Computed values

Within HSE, Ti on Mg's site next to a vacancy of O in MgO (Fm-3m) (charge -1, spin 3/2, about C4v symmetry, nucleus: Ti with 5 O at 2.23 to 2.36 Å, part of the defect and with the most spin) (remark: transition-metal guests' couplings missed their lab check; the orbital term is left out, and may be large) is found to have a dipolar hyperfine constant T for ⁴⁷Ti (A∥ = a_iso + 2T) of 1.17 MHz.
Within PBEsol on HSE06 geometries, a defect pair of substitutional beryllium on the aluminum site and substitutional calcium on the aluminum site (Be_Al–Ca_Al) in wurtzite aluminum nitride (P6₃mc) (charge -1, spin 1/2, about C1 symmetry, nucleus: N with 1 Be at 1.79 Å, 2 Al at 1.90 to 1.92 Å and 1 Ca at 2.21 Å, with the most spin) is found to have an isotropic hyperfine parameter A_iso of ¹⁴N of 20.8 MHz, an axial part b of the ¹⁴N hyperfine interaction (A∥ = a_iso + 2b) of 28.5 MHz, a CQ(¹⁴N) of 3.79 MHz and a spin-up minus spin-down electron count in the atom's Voronoi cell of 0.605 electrons.
MoO₂Br₂/Mo₃Si(110) (Si-terminated, Si precoverage 17.7 nm⁻²) (1.35 nm² cell) was studied in rev-vdW-DF2 (remark: the surface itself rearranges; an adsorbed state may be short-lived; the search may have missed a lower arrangement of the layer), where its adsorbate net charge from Bader charge analysis equals -2.30 e, its ΔΦ (after minus before adsorption) equals 0.43 eV and its highest adsorbate normal-mode frequency (harmonic approximation) equals 671 cm⁻¹.
gaseous WF3(OH) (name: trifluoro(hydroxo)tungsten) was studied in G0W0@ωB97X-D3(BJ)//ωB97X-D3(BJ) (remark: not checked against measurements), where its ionization energy of occupied level 13, counted from the highest, degenerate levels grouped equals 36.3 eV and its ionization energy of occupied level 14, counted from the highest, degenerate levels grouped equals 37.1 eV.